USiS (P4/nmm): calculated and measured properties

Density
- calculated, PBEsol: 9.18 g/cm³
- calculated, r2SCAN: 8.14 g/cm³
- measured: 8.42 g/cm³ (tetragonal, calculated from X-ray cell)